| Crystal | Space group | Case | Method | Result |
|---|---|---|---|---|
| intermetallic Au7In2Ga2 | #12 | - | HSE06 | calculated E_gap 0.00 eV |
| SnGe4SSe4 | #160 | (11-20) surface plane, 7.9 Å thick | HLE16 | calculated lowest direct bandgap 1.519 eV |
| Rb2SrSn2S4 | C2/m | - | r2SCAN | average electron effective mass 0.42 mₑ |
| cesium barium cadmium oxide (Cs2BaCd2O4) | #12 | (010) surface plane, 7.9 Å thick | PBEsol | ionization potential 3.66 eV |